Simulation summary

According to r²SCAN+rVV10 with HSE06 band edges, an YZn(100) [Pm-3m] contact to ZnS(110) [F-43m], lattice match 2 (remark: this method failed a lab check: a barrier's change between two metals on one substrate) has a Schottky barrier Φn of 0.958 eV and a Schottky barrier Φp of 2.45 eV.